First-principles data

With DFT (LDA), we obtain for the (100) monoclinic Al₅P₃As₂ surface in No. 5 (17.6 Å film) (remark: doubtful: it includes the strain energy of another functional's geometry) a surface energy γ of 1.56 J/m^2.

With DFT (r2SCAN), we obtain for hexagonal Ti₃Ir₂NiGa₃ in No. 189 a DOS near EF (about ±0.4 eV) of 0.355 states/eV per atom, an isotropic shear modulus μ (Hill approximation) of 96.36 GPa, an aggregate Young's modulus Y (VRH) of 247.0 GPa, a C11 of 326.9 GPa, a C12 of 143.4 GPa and a C13 of 121.3 GPa.

Calculations on Ta substituting for Cu in L12 PdCu3 in Pm-3m (1 in 24) with DFT (r2SCAN) yield a substitution energy E_sub of -0.23 eV.

With hybrid DFT (HSE06), we obtain for the (101̄0) hexagonal Y₃Pd₂Sn₃ surface in No. 189 (6.5 Å film) a work function of 3.73 eV.